First-principles data

DFT-PBEsol run on ordered In0.5Ga0.5Se0.25Te0.75 (space group #42), (001) biaxial strain, ε∥ = +2.4%, ε⊥ = 0 finished: energy difference ΔE with respect to the unstrained lattice = 6.685 meV atom⁻¹, average in-plane stress (tensile positive) = 1.680 GPa
DFT (LDA) run on zinc-blende AlAs (space group F-43m), -1.5% biaxial strain in the (001) plane finished: energy difference ΔE with respect to the unstrained lattice = 3.554 meV atom⁻¹, average in-plane stress (tensile positive) = -1.724 GPa
DFT-r2SCAN run on ordered NiSi0.25Ge0.75 (space group #31), under uniaxial strain of +1.5% in the [001] direction (remark: doubtful) finished: energy difference ΔE with respect to the unstrained lattice = 0.961 meV atom⁻¹
PET-OMat-S+D3(BJ) (machine-learned potential) run on ordered W0.25Mo0.75S2 (space group #8), under uniaxial strain of +1.5% in the [001] direction finished: energy difference ΔE with respect to the unstrained lattice = 2.423 meV atom⁻¹, longitudinal stress in uniaxial tension (+) or compression (−) = 2.938 GPa
PET-MAD-S 1.6 (machine-learned potential) run on Pb2SnHgTe4 (space group #123), (110) plane strained biaxially by +3% finished: energy difference ΔE with respect to the unstrained lattice = 15.29 meV atom⁻¹, average in-plane stress (tensile positive) = 2.287 GPa
vdW-DF-cx run on ordered Mg0.5Zn0.5Te (space group #160), uniaxially strained by -1.5% along [11-20], zero transverse strain finished: energy difference ΔE with respect to the unstrained lattice = 1.482 meV atom⁻¹, longitudinal stress in uniaxial tension (+) or compression (−) = -0.981 GPa
SevenNet-0 (machine-learned potential) run on Rb2CuCl4 (space group #64), (001) plane strained biaxially by +1% finished: energy difference ΔE with respect to the unstrained lattice = 0.536 meV atom⁻¹, average in-plane stress (tensile positive) = 0.281 GPa
GFN1-xTB (tight binding) run on GaAlP2 (space group P3m1), +2.4% biaxial strain in the (11-20) plane finished: energy difference ΔE with respect to the unstrained lattice = 10.94 meV atom⁻¹, average in-plane stress (tensile positive) = 3.249 GPa
r2SCAN+D3(BJ) run on ordered Sn0.5Si0.5O2 (space group #65), (001) plane strained biaxially by +1.6% finished: energy difference ΔE with respect to the unstrained lattice = 6.429 meV atom⁻¹, average in-plane stress (tensile positive) = 6.988 GPa
SevenNet-0 (machine-learned potential) run on ordered ZnSe0.6Te0.4 (space group #44), under uniaxial strain of +2% in the [001] direction finished: energy difference ΔE with respect to the unstrained lattice = 0.996 meV atom⁻¹, longitudinal stress in uniaxial tension (+) or compression (−) = 0.633 GPa
MACE-MPA-0+D3(BJ) (machine-learned potential) run on MoSSe (space group P-6m2), -1% biaxial strain in the (0001) plane finished: energy difference ΔE with respect to the unstrained lattice = 3.438 meV atom⁻¹, average in-plane stress (tensile positive) = -2.964 GPa
PET-OMat-S (machine-learned potential) run on wurtzite ZnTe, (0001) plane strained biaxially by +2.4% finished: energy difference ΔE with respect to the unstrained lattice = 9.621 meV atom⁻¹, average in-plane stress (tensile positive) = 2.120 GPa
DFT-PBE run on LaNbO4 (space group #88), (001) plane strained biaxially by +1.5% finished: energy difference ΔE with respect to the unstrained lattice = 4.302 meV atom⁻¹, average in-plane stress (tensile positive) = 3.111 GPa
rigid-ion Morse (force field) run on Ba3ZrTi2O9 (space group Cmmm), +1.6% uniaxial strain along [100] finished: energy difference ΔE with respect to the unstrained lattice = 2.693 meV atom⁻¹, longitudinal stress in uniaxial tension (+) or compression (−) = 3.971 GPa
CHGNet 0.3.0 (machine-learned potential) run on InAlNSb (space group P3m1), +4.5% shear strain between [11-20] and [1-100] finished: energy difference ΔE with respect to the unstrained lattice = 1.017 meV atom⁻¹, shear stress = 0.359 GPa
DFT-PBEsol run on CuAu-ordered GaP0.5As0.5 (space group #115), (001) plane strained biaxially by -1% finished: energy difference ΔE with respect to the unstrained lattice = 1.859 meV atom⁻¹, average in-plane stress (tensile positive) = -1.327 GPa